Simulation summary

We ran PBEsol ΔSCF on r2SCAN+rVV10 geometries on an I atom (bonded to 4 Ta of the surface; one of 2 alike) of reacted SiH2I2 (split into SiH (on Ta), H (on Ta) and 2 × I (on Ta)) on bare (110)-oriented tantalum surface (areal coverage of 0.81 per square nanometer) (remark: its lab check passed, but had no case like this; other products may be lower) and found that its I 3d5/2 BE (vs. E$_{F}$, one-point calibration to experiment) is 620.44 eV.

When the band of the bend of OH bonded to Hf and Ru (the higher in wavenumber of 2 such; one mode per cell) at the reacting site after the step O-H* + Ru(EtCp)(dmpd) → O-Ru(EtCp)* + Hdmpd (dmpd = 2,4-dimethylpentadienyl) on hydroxylated monoclinic HfO2(-111), with 2.3 terminal OH and 2.3 bridging OH per nm² (1.3 nm² cell) is calculated with DFT (PBEsol) (remark: not checked against measurements; the product may have lower forms), the infrared band strength per cell for out-of-plane polarisation is 21 km/mol.